silver carbonate (space group #174), substitutional aluminum impurity at the carbon site (AlC) (site 1 of 3), substituted fraction x = 1/6 by mBEEF (remark: doubtful: it includes the strain energy of another functional's geometry) => ΔE_sub -1.7 eV
ordered Sn0.5Ge0.5Se0.5Te0.5 (space group #160), neutral tellurium on the tin site (TeSn), cell size N_atoms = 28 by mBJ (remark: doubtful) => net spin magnetic moment per cell 2 μ_B, maximum site-projected spin moment 0.602 μ_B
GaPO2S2 (space group P1), neutral Cu interstitial, 36-atom cell by hybrid DFT (HSE06) => calculated maximum gap around the Fermi energy 1.441 eV, calculated energy of the lowest unoccupied state relative to the highest occupied state 1.062 eV, net spin magnetic moment per cell 1 μ_B, maximum site-projected spin moment 0.173 μ_B
InSiTe3 (space group #162), substitutional bismuth impurity at the silicon site (BiSi), substituted fraction x = 1/6 by MACE-MPA-0+D3(BJ) (machine-learned potential) => ΔE_sub 0.9 eV
ordered Sc0.2In0.8N (space group #87) by DFT (PBEsol) (remark: doubtful) => static dielectric constant 44
calcium titanate-type magnesium aluminate, substitutional arsenic impurity at the oxygen site (AsO) (next to 4 Al), substituted fraction x = 1/40 by hybrid DFT (HSE06) => calculated maximum gap around the Fermi energy 2.570 eV, calculated energy of the lowest unoccupied state relative to the highest occupied state 2.196 eV, net spin magnetic moment per cell 1 μ_B, maximum site-projected spin moment 0.381 μ_B
AsTeY (space group #129), neutral vacant arsenic site (VAs), cell size N_atoms = 48 by DFT (LDA) => density of states within about 0.4 eV of the Fermi energy 0.354 states/eV per atom
GaRhZn2 (0001) (space group #194), 11.9 Å thick layer by PBEsol+DMFT => largest screened d-shell local moment in the paramagnetic phase 0.045 μ_B, largest instantaneous d-shell moment m_inst 1.067 μ_B, mass enhancement m*/m 1.034
CsNaHgTe2 (space group I-4m2), (100) surface, 11.9 Å film by DFT (PBEsol) => CBM depth below vacuum 3.5 eV
Cu2I3 (010) (space group #9), 12.3 Å thick layer by DFT (PBEsol) => WF 5.6 eV
anorpiment (arsenic trisulfide) (space group #2), substitutional silicon impurity at the arsenic site (SiAs) (site 1 of 4), substituted fraction x = 1/16 by B3LYP => calculated maximum gap around the Fermi energy 1.873 eV, calculated energy of the lowest unoccupied state relative to the highest occupied state 1.873 eV, net spin magnetic moment per cell 1 μ_B, maximum site-projected spin moment 0.251 μ_B [experiment: undoped As2S3 (amorphous): optical gap 2.26 eV (298 K, photon energy where absorption coefficient is 100 cm-1)]
famatinite-type In0.25Ga0.75P, substitutional germanium impurity at the indium site (GeIn), substituted fraction x = 1/4 by AM05 => calculated maximum gap around the Fermi energy 0.815 eV, calculated energy of the lowest unoccupied state relative to the highest occupied state 0.000 eV